orthorhombic Sr3Ni2Cu4P6 (space group Immm) was studied in r2SCAN meta-GGA, where its calculated band gap equals 0.00 eV.
Sc2C (space group P-3m1) was studied in r²SCAN+D4, where its calculated band gap equals 0.00 eV.
Within HSE06 hybrid DFT, MgSnO3 (space group R3c) is found to have a calculated band gap of 4.20 eV. Experiment gives MgSnO3 (phase not stated) an optical gap of 3.38 eV (film, direct allowed, spray-deposited from 1:1 Mg:Sn solution, annealed at 500 C, Tauc plot).
Within HSE06 hybrid DFT, Mg2CdS3 (space group P-3m1) is found to have a calculated band gap of 2.75 eV.
LuPtSi (space group Pnma) was studied in r2SCAN meta-GGA, where its calculated band gap equals 0.00 eV.
rhombohedral Zn3In2Te6 (space group R3) was studied in HSE06 hybrid DFT, where its calculated band gap equals 1.56 eV.
Within r2SCAN meta-GGA, β-gallium oxyhydroxide (space group Pmn21) is found to have a calculated band gap of 4.02 eV. In the lab, GaO(OH) (α, orthorhombic, Pnma) shows an optical gap of 5.27 eV (direct allowed, sol-gel film on quartz annealed at 300 C, UV-VIS absorption).
rhombohedral CsPt2Se3 (space group R-3m) was studied in HSE06 hybrid DFT, where its calculated band gap equals 1.77 eV.
monoclinic NbW4 (space group C2/m) was studied in r2SCAN meta-GGA, where its calculated band gap equals 0.00 eV.
Within r2SCAN meta-GGA, tetragonal La3S4 (space group I4/mmm) is found to have a calculated band gap of 0.00 eV.
Within r2SCAN meta-GGA, hexagonal YPt4Ga6 (space group P-6m2) is found to have a calculated band gap of 0.00 eV.
monoclinic CaCd2Se3 (space group Cc) was studied in r2SCAN meta-GGA, where its calculated band gap equals 1.93 eV.
Within r2SCAN meta-GGA, tetragonal Zr5Te4 (space group I4/m) is found to have a calculated band gap of 0.00 eV.
Within HSE06 hybrid DFT, monoclinic LiScGe2O6 (space group P21/c) is found to have a calculated band gap of 5.70 eV.
Within an optimally tuned hybrid with spin-orbit coupling, tetragonal CsPO2N2H4 (space group P43212) is found to have a calculated band gap of 8.31 eV.
Within GW (G₀W₀@r²SCAN), tetragonal calcium chromate (space group I41/amd) is found to have a calculated band gap of 4.94 eV.